When monoclinic Sb2TeSe2 (space group P21/c) (pair: Se Te) is calculated with PET-MAD, in a cluster expansion on structures that the potential relaxed and DFT didn't, the disordering temperature from a cluster expansion fitted to a machine-learning potential is 370 K, the onset temperature of the fully disordered phase (ML-potential cluster expansion) is 2390 K, the anti-site defect concentration at T = 1000 K (MLIP-trained CE) is 50.5 % and the cluster-expansion ordering energy based on a machine-learned interatomic potential is 14 meV atom⁻¹.